Calculated properties

* Y2CuZn4Ga3 (space group P-4m2), -1% biaxial strain in the (100) plane: PBEsol E_strained − E_unstrained 2.079 meV/atom, mean in-plane normal stress in the tension-positive convention -1.892 GPa
* OsLaSbO6 (space group P312, No. 149): CHGNet 0.3.0 (machine-learned potential) lowest zone-center optical phonon frequency (negative if imaginary) 80.16 1/cm
* Pd2LaCaAs2 (space group P-3m1, No. 164), -1.5% biaxial strain in the (0001) plane: PBEsol V/N 21 A^3/atom
* ZrTiTa2V4Ge4 (space group Pmm2): PBEsol V/N 15 A^3/atom